First-principles data

Crystal & Symmetry & Functional & Result \\
\hline
Ca2IrPtAl4 & Amm2 & r²SCAN & total DOS at the Fermi energy calculated with SOC 0.43 per eV per atom; cohesive energy including spin-orbit coupling 4.60 eV atom⁻¹ \\
rhombohedral Sc$_{3}$Au$_{2}$Zn$_{7}$ & R$\bar{3}$m, no. 166 & r²SCAN & total DOS at the Fermi energy calculated with SOC 0.65 per eV per atom \\
orthorhombic Sr$_{2}$BiSnS$_{5}$ & Cmc2$_{1}$, no. 36 & r2SCAN+rVV10 & total DOS at the Fermi energy calculated with SOC 0.19 per eV per atom \\
tetragonal Hf$_{8}$Si & I4/mmm, no. 139 & r²SCAN & total DOS at the Fermi energy calculated with SOC 0.96 per eV per atom; cohesive energy including spin-orbit coupling 5.96 eV atom⁻¹ \\
tetragonal Y$_{2}$RuPtC & P4/mmm, no. 123 & r²SCAN & total DOS at the Fermi energy calculated with SOC 0.44 per eV per atom; cohesive energy including spin-orbit coupling 6.08 eV atom⁻¹ \\
SrHfTiIr2 & I-4m2 & r²SCAN & total DOS at the Fermi energy calculated with SOC 0.71 per eV per atom \\
hexagonal Mg$_{14}$BiSb & P$\bar{6}$m2, no. 187 & r²SCAN & total DOS at the Fermi energy calculated with SOC 0.33 per eV per atom \\
orthorhombic YRhPdAu & Pmmm, no. 47 & r²SCAN & total DOS at the Fermi energy calculated with SOC 0.53 per eV per atom \\